First-principles data

r2SCAN meta-GGA run on InBiTe2 (R3m) finished: energy of formation = -0.3 eV per atom
r2SCAN+rVV10 run on Nb2Ir9Rh (P4/mmm) finished: energy of formation = -0.4 eV per atom
optPBE-vdW run on BaPt4Si4 (I4/m) (remark: doubtful: it includes the strain energy of another functional's geometry) finished: energy of formation = -0.8 eV per atom
rVV10 run on Pt3NiO8 (R-3m) finished: energy of formation = -0.7 eV per atom
r2SCAN meta-GGA run on parkerite-type Rh3Bi2Se2 finished: energy of formation = -0.4 eV per atom
vdW-DF run on Zr2Ni2Sn (P42/mnm) (remark: doubtful: it includes the strain energy of another functional's geometry) finished: energy of formation = -0.5 eV per atom
PET-OMat-S (machine-learned potential) run on Mg3Sc4Ru (P4/mmm) finished: energy of formation = -0.2 eV per atom
vdW-DF3-opt2 run on Pd2Au3Sn2 (C2/m) (remark: doubtful: it includes the strain energy of another functional's geometry) finished: energy of formation = -0.2 eV per atom